Calculated properties

crystal; symmetry; method; mean separation ⟨d⟩ between lutetium and its 4 closest neighbors [Å]; mean separation ⟨d⟩ between yttrium and its 4 closest neighbors [Å]
Zn4LuY3P4O4; Pm; r2SCAN; 2.256; 2.294